Calculated properties

formula & system & method & remark & result \\
\hline
adlayer of HfCp on Hf/N-terminated HfN(100) & lateral cell area: 1.54 nm² & r²SCAN+rVV10//rev-vdW-DF2 & not checked against measurements; may be too high, as it was run without spin & adlayer formation energy per adsorbate at 2.6/nm², with bulk Hf, gaseous CH4 and gaseous H2 as reference states 4.41 eV; adlayer formation energy per adsorbate at 3.9/nm², with bulk Hf, gaseous CH4 and gaseous H2 as reference states 4.61 eV; adlayer formation energy per adsorbate at 4.5/nm², with bulk Hf, gaseous CH4 and gaseous H2 as reference states 4.81 eV; adlayer formation energy per adsorbate at 5.2/nm², with bulk Hf, gaseous CH4 and gaseous H2 as reference states 5.16 eV \\
an adlayer of EtCp on Rh(100) & 1.82 nm² cell & r²SCAN+rVV10//rev-vdW-DF2 & not checked against measurements; a forced packing, past saturation; lies above a mixture of thinner and denser layers in rev-vdW-DF2 & mean formation energy per adsorbate at 3.3 per nm², against CH4(g) and H2(g) 5.64 eV \\
adlayer of atomic Ni on Ni/Si-terminated NiSi(010) (axes b < a < c) & lateral cell area: 1.16 nm² & RPBE//rev-vdW-DF2 & not checked against measurements; the surface itself rearranges; at best metastable in rev-vdW-DF2; lies above a mixture of thinner and denser layers in rev-vdW-DF2 & average formation energy per adsorbate at a coverage of 10.4 nm⁻², relative to bulk Ni -0.18 eV \\
an adlayer of RuCp on Al/Ru-terminated RuAl(110) & 1.01 nm² cell & r²SCAN+rVV10//rev-vdW-DF2 & not checked against measurements; the slab's lower magnetic state isn't used & adlayer formation energy per adsorbate at 1.0/nm², with bulk Ru, gaseous CH4 and gaseous H2 as reference states 5.46 eV; adlayer formation energy per adsorbate at 2.0/nm², with bulk Ru, gaseous CH4 and gaseous H2 as reference states 5.51 eV; adlayer formation energy per adsorbate at 3.0/nm², with bulk Ru, gaseous CH4 and gaseous H2 as reference states 5.61 eV; adlayer formation energy per adsorbate at 3.9/nm², with bulk Ru, gaseous CH4 and gaseous H2 as reference states 5.58 eV \\
CHC adlayer on Al-terminated D0_23 ZrAl3(110) & lateral cell area: 1.47 nm² & RPBE//rev-vdW-DF2 & not checked against measurements; the surface itself rearranges & mean formation energy per adsorbate at 5.4 per nm², against CH4(g) and H2(g) 3.68 eV; mean formation energy per adsorbate at 6.8 per nm², against CH4(g) and H2(g) 3.76 eV; mean formation energy per adsorbate at 8.2 per nm², against CH4(g) and H2(g) 3.87 eV; mean formation energy per adsorbate at 11.6 per nm², against CH4(g) and H2(g) 4.10 eV \\
C2H5 adlayer on the Al/Cu-terminated (101) surface of θ-CuAl2 & lateral cell area: 1.41 nm² & rev-vdW-DF2 & not checked against measurements; the surface itself rearranges; at best metastable in rev-vdW-DF2; may be far too high, as forms that rebuild the surface were set aside & mean formation energy per adsorbate at 9.2 per nm², against CH4(g) and H2(g) 1.75 eV; mean formation energy per adsorbate at 9.9 per nm², against CH4(g) and H2(g) 1.93 eV \\
an adlayer of NH2 on Al/Cu-terminated η2-CuAl(001) (axes b < c < a) & 1.23 nm² cell & r²SCAN+rVV10//rev-vdW-DF2 & not checked against measurements; the surface itself rearranges & mean formation energy per adsorbate at 4.1 per nm², against NH3(g) and H2(g) -1.00 eV; mean formation energy per adsorbate at 5.7 per nm², against NH3(g) and H2(g) -0.95 eV; mean formation energy per adsorbate at 8.1 per nm², against NH3(g) and H2(g) -0.84 eV \\
F-covered NiAl(100) surface with Al termination (atomic F adlayer) & lateral cell area: 1.0 nm² & RPBE//rev-vdW-DF2 & not checked against measurements; the surface itself rearranges & mean reaction energy per adsorbate for forming the adlayer from F2(g), at 14.1 nm⁻² -4.27 eV \\